Crystal & Symmetry & Method & Bulk modulus [GPa] \\
\hline
CuCd$_{2}$P$_{2}$O$_{8}$ & P$\bar{1}$, No. 2 & r2SCAN+U & 83 \\